- (001)-oriented Ga₂Ru₂LaB surface in P4/mmm: DFT (PBEsol) specific surface energy 1.46 J/m²
- AlYSi₂O₄N₂ in C2/c, temperature: 300: r2SCAN meta-GGA lattice thermal conductivity κL in the c direction at 300 K from the phonon BTE with the r2SCAN functional 11.84 W/m·K
- Au₉RhLu₅ in I4mm: r2SCAN meta-GGA K0 122 GPa
- Li2RuSi3 in P63/mmc, (11-20) surface: r2SCAN meta-GGA specific surface energy 0.95 J/m²
- Mn₂Si in P6₃/mmc: r2SCAN meta-GGA maximum local magnetic moment 3.23 μ_B, magnetization 1.86 T, abs((N_↑ − N_↓)/(N_↑ + N_↓)) at EF 34 %, lowest energy among non-FM spin configurations, referenced to FM 36 meV per magnetic atom
- Sb₃Se₄ in C2/m: r2SCAN+rVV10 formation energy -0.18 eV atom⁻¹
- WV₂O₈ in Pmmn: r2SCAN+rVV10 crystal density 4.90 g cm⁻³, energy relative to competing phases 29 meV/atom, E_coh 6.15 eV atom⁻¹
- InY₂NaS₄ in R3̄m: r2SCAN meta-GGA formation energy -1.89 eV atom⁻¹
- In₂SbTe₄ in R3̄m: rVV10 net magnetization 0.00 Bohr magnetons per atom
- RuMoGe₄ in Cm: HSE06 hybrid DFT crystal density 8.48 g cm⁻³, energy relative to competing phases 154 meV/atom
- ScZr3Os4 in Im-3m: DFT (PBEsol) atomic volume 16.9 Å^3/atom
- Pd16Se7 in I-43m: r2SCAN meta-GGA G 28 GPa, Young's modulus E 79 GPa
- HfTm₄N₅ in I4/m: r2SCAN meta-GGA crystal density 11.69 g cm⁻³, energy relative to competing phases 7 meV/atom, total density of states (TDOS) at EF 0.13 per eV per atom
- ordered W₀.₅Mo₀.₅BO₃ in R3̄, temperature: 300, grain: 20, mass of: Mo, mass: 183.8: Boltzmann equation in r2SCAN+U, with Mo's mass set to 183.8 r2SCAN+U BTE mode-averaged phonon linewidth normalized by frequency at 300 K with mass substitution on one element 0.56 %, coherence fraction κC/κL at 300 K (r2SCAN+U, BTE, one element's mass changed) 0.68 %, four-phonon scattering fraction for heat-carrying phonons at 300 K (BTE, r2SCAN+U, one element's mass changed) 2.9 %, phonon MFP at 50% κL accumulation at 300 K from the r2SCAN+U BTE with the atomic mass of one element modified 101.9 nm
- (202̄3)-oriented ordered Ba₀.₅Ca₀.₅Ga₂ surface in P6/mmm: r2SCAN meta-GGA specific surface energy 0.84 J/m²
- ordered PbZr₀.₅Ti₀.₅O₃ in I4mm: HSE06 hybrid DFT formation energy -2.44 eV atom⁻¹
- AlSbO₄ in Cmmm: r2SCAN meta-GGA formation energy -2.31 eV atom⁻¹
- CaSm2Ni2 in R-3m: r2SCAN meta-GGA atomic volume 27.8 Å^3/atom
- Zr₃Te₄Se₂ in C2/m: r2SCAN+D4 K0 24 GPa
- AuPrBaS₃ in Cmcm: r2SCAN+rVV10 (remark: 4f moments left out) net magnetization 0.00 Bohr magnetons per atom
- CdHfS3 in R-3: r2SCAN meta-GGA formation energy -1.35 eV atom⁻¹
- CuLiO in I4₁/acd: r2SCAN, of the electrons alone, at long wavelengths refractive index 2.296, optical anisotropy Δn 0.041
- CuAsSe in Pnma: r2SCAN meta-GGA formation energy -0.17 eV atom⁻¹
- Ti₈CN₆ in Fm3̄m: r2SCAN meta-GGA Allen-Dynes logarithmic average frequency ωln calculated with the r2SCAN functional 35.7 meV, clean-limit London penetration depth (r2SCAN) 58 nm, ξ0 (clean limit, r2SCAN) 125 nm, spread of SC gap Δ(k) over the FS, r2SCAN 70 %, λ⟨ω²⟩ (r2SCAN) 992 meV²